## MoNb4Ta [Cmmm]
r2SCAN meta-GGA results
average distance from Ta to its 8 nearest neighbors: 2.842 Å

## Nb3Ta3S4 [Amm2]
r²SCAN+D3(BJ) results
average distance from Ta to its 8 nearest neighbors: 2.701 Å